Formula, Case, Theory, Remark, Result
amorphous In-Ga oxide (In:Ga = 2:1), "O atom (bonded to 3 In and 1 Ga; 2.92 Å from the defect) at interstitial H (charge -1; as H on metal; nearest metals In at 1.8 Å, Ga at 2.5 Å, Ga at 2.8 Å, Ga at 2.9 Å and Ga at 3.0 Å)", HSE06 on r2SCAN geometries, such values missed their lab check; a learned potential made the glass; usually not the lowest form at this charge; includes a lasting rearrangement of the glass, ¹⁷O quadrupolar coupling constant C_Q -2.22 MHz
one additional H atom incorporated in an amorphous Ru70Ta30 matrix, "avg. over cells, w/o ZPE", RPBE on rescaled r2SCAN geometries, the same calculation in r2SCAN missed its lab check on diffusion barriers; for H in metallic glasses such barriers are mostly above the measured ones; a learned potential made the glass, per-atom permeation barrier relative to gaseous H2 0.47 eV; Ea for diffusion 0.51 eV